PBEsol gives Pd4Te3 [Pm-3m] a volumetric mass density of 8.62 g/cm^3 and a DOS at the Fermi level of 0.67 per eV per atom. r2SCAN+rVV10 predicts that TiGePo [R-3m] has a volumetric mass density of 7.83 g/cm^3, a formation energy ΔEcp relative to the most competing phases of 84 meV atom⁻¹, a cohesive energy Ec of 4.22 eV atom⁻¹ and a DOS at the Fermi level of 0.39 per eV per atom. r²SCAN predicts that zinc-blende GaAs [F-43m] has a volumetric mass density of 5.28 g/cm^3, a formation energy ΔEcp relative to the most competing phases of -454 meV atom⁻¹ and a cohesive energy Ec of 3.31 eV atom⁻¹. In experiments on GaAs (F-43m), the density is 5.317 g/cm³ (zincblende) and the cohesive energy is 3.34 eV per atom (zincblende). r2SCAN+rVV10 gives Na2TeO3 [Cc] a volumetric mass density of 4.23 g/cm^3 and a cohesive energy Ec of 3.82 eV atom⁻¹. r²SCAN gives TbHgPb [Cmmm] a volumetric mass density of 11.91 g/cm^3 and a DOS at the Fermi level of 0.494 per eV per atom. r2SCAN+rVV10 gives ZrRa4Se6 [R-3c] a volumetric mass density of 6.57 g/cm^3 and a cohesive energy Ec of 4.75 eV atom⁻¹. r²SCAN predicts that RuMgSb [F-43m] has a volumetric mass density of 6.90 g/cm^3, a formation energy ΔEcp relative to the most competing phases of 201 meV atom⁻¹, a cohesive energy Ec of 3.68 eV atom⁻¹ and a DOS at the Fermi level of 0.61 per eV per atom. r²SCAN predicts that LuLa5Ge2 [Amm2] has a volumetric mass density of 6.49 g/cm^3, a formation energy ΔEcp relative to the most competing phases of 44 meV atom⁻¹, a cohesive energy Ec of 4.50 eV atom⁻¹ and a DOS at the Fermi level of 0.60 per eV per atom. rev-vdW-DF2 predicts that ReNa2NCl4 [Imm2] has a volumetric mass density of 3.33 g/cm^3 and a formation energy ΔEcp relative to the most competing phases of 173 meV atom⁻¹. r²SCAN gives GaCsSI2 [P-1] a volumetric mass density of 3.76 g/cm^3, a formation energy ΔEcp relative to the most competing phases of 30 meV atom⁻¹ and a cohesive energy Ec of 2.94 eV atom⁻¹. r²SCAN gives TlF [Pmmn] a volumetric mass density of 8.69 g/cm^3, a formation energy ΔEcp relative to the most competing phases of 62 meV atom⁻¹ and a cohesive energy Ec of 3.30 eV atom⁻¹. In experiments on TlF (Pbcm), the density is 8.23 g/cm³ (277 K) and the cohesive energy is 582 kJ/mol (heats of formation). r²SCAN gives clinopyroxene MgCaGe2O6 a volumetric mass density of 4.28 g/cm^3, a formation energy ΔEcp relative to the most competing phases of -18 meV atom⁻¹ and a cohesive energy Ec of 5.32 eV atom⁻¹. PBEsol predicts that Al2AuMg [Cmcm] has a volumetric mass density of 6.40 g/cm^3 and a DOS at the Fermi level of 0.32 per eV per atom. r2SCAN+rVV10 predicts that InBaLiAs2 [P21/c] has a volumetric mass density of 5.09 g/cm^3, a formation energy ΔEcp relative to the most competing phases of -54 meV atom⁻¹ and a cohesive energy Ec of 3.50 eV atom⁻¹. r2SCAN+rVV10 predicts that Th2AsN2 [P-3m1] has a volumetric mass density of 9.16 g/cm^3, a formation energy ΔEcp relative to the most competing phases of 47 meV atom⁻¹, a cohesive energy Ec of 6.80 eV atom⁻¹ and a DOS at the Fermi level of 0.54 per eV per atom. r²SCAN gives MoLi4O5 [P-1] a volumetric mass density of 3.85 g/cm^3, a formation energy ΔEcp relative to the most competing phases of 10 meV atom⁻¹ and a cohesive energy Ec of 4.89 eV atom⁻¹. r²SCAN predicts that ordered Ga0.75Al0.25S [P21/m] has a volumetric mass density of 3.35 g/cm^3, a formation energy ΔEcp relative to the most competing phases of 29 meV atom⁻¹ and a cohesive energy Ec of 3.84 eV atom⁻¹. r²SCAN gives Pd5Ba [P6/mmm] a volumetric mass density of 9.58 g/cm^3, a cohesive energy Ec of 4.12 eV atom⁻¹ and a DOS at the Fermi level of 0.91 per eV per atom. As measured, it has a density of 9.66 g/cm³ (CaCu5 type, X-ray density, X-ray powder diffraction). r²SCAN gives Fe2CoAl [F-43m] a volumetric mass density of 7.04 g/cm^3, a formation energy ΔEcp relative to the most competing phases of 68 meV atom⁻¹, a cohesive energy Ec of 4.63 eV atom⁻¹ and a DOS at the Fermi level of 0.80 per eV per atom. r2SCAN+rVV10 gives HgTh2Te [Fm-3m] a volumetric mass density of 11.73 g/cm^3, a formation energy ΔEcp relative to the most competing phases of 180 meV atom⁻¹, a cohesive energy Ec of 4.60 eV atom⁻¹ and a DOS at the Fermi level of 1.07 per eV per atom. PBEsol predicts that PbTl2Ca [P4/mmm] has a volumetric mass density of 9.87 g/cm^3 and a DOS at the Fermi level of 0.59 per eV per atom. r²SCAN predicts that TcHfN [P4/nmm] has a volumetric mass density of 12.73 g/cm^3, a formation energy ΔEcp relative to the most competing phases of -43 meV atom⁻¹, a cohesive energy Ec of 7.12 eV atom⁻¹ and a DOS at the Fermi level of 0.39 per eV per atom. r²SCAN gives LaSn [Cmcm] a volumetric mass density of 6.62 g/cm^3, a formation energy ΔEcp relative to the most competing phases of -21 meV atom⁻¹, a cohesive energy Ec of 4.52 eV atom⁻¹ and a DOS at the Fermi level of 0.72 per eV per atom. r2SCAN+rVV10 gives SnZnRh2Mg4 [P4/mmm] a volumetric mass density of 6.09 g/cm^3, a formation energy ΔEcp relative to the most competing phases of 121 meV atom⁻¹, a cohesive energy Ec of 3.32 eV atom⁻¹ and a DOS at the Fermi level of 0.38 per eV per atom. r2SCAN+rVV10 predicts that SnBr2 [Pnma] has a volumetric mass density of 4.37 g/cm^3 and a cohesive energy Ec of 2.91 eV atom⁻¹. In the lab, it shows a density of 4.92 g/cm³ and a cohesive energy of 193 kcal/mol (298 K). r²SCAN gives Ga3BO6 [Pnma] a volumetric mass density of 5.72 g/cm^3, a formation energy ΔEcp relative to the most competing phases of 24 meV atom⁻¹ and a cohesive energy Ec of 5.37 eV atom⁻¹. r²SCAN predicts that Pd3Zr5H [P63/mcm] has a volumetric mass density of 8.05 g/cm^3, a cohesive energy Ec of 5.25 eV atom⁻¹ and a DOS at the Fermi level of 1.131 per eV per atom. r²SCAN gives NaGeP [R3m] a volumetric mass density of 3.21 g/cm^3 and a formation energy ΔEcp relative to the most competing phases of 23 meV atom⁻¹. r²SCAN predicts that ZrS [I41md] has a volumetric mass density of 5.72 g/cm^3 and a cohesive energy Ec of 6.17 eV atom⁻¹. r2SCAN+D4 predicts that AuCN [P6mm] has a volumetric mass density of 7.42 g/cm^3 and a formation energy ΔEcp relative to the most competing phases of 376 meV atom⁻¹. In the lab, it shows a density of 7.12 g/cm³ (298 K). LDA predicts that TiNiS2 [P3m1] has a volumetric mass density of 4.85 g/cm^3 and a DOS at the Fermi level of 0.09 per eV per atom. r2SCAN+rVV10 gives Cs2S2 [Pbam] a volumetric mass density of 4.07 g/cm^3 and a cohesive energy Ec of 3.09 eV atom⁻¹. Experimentally, Cs2S2 (Immm) has a density of 3.83 g/cm³.